A 2D slab of AsS2 was studied in hybrid DFT (HSE06), where its ionization potential equals 6.07 eV.

A 2D slab of SnTeS4 was studied in HISS+SOC, where its ionization potential equals 6.61 eV.

Within rVV10, a 2D slab of ZrSn4S2Se8 [No. 8] (N = 2 layers) is found to have an ionization potential of 5.99 eV.

The (11-20) surface of UCu2P2 [P-3m1] (5.8 Å film) was studied in hybrid DFT (HSE06), where its ionization potential equals 4.16 eV.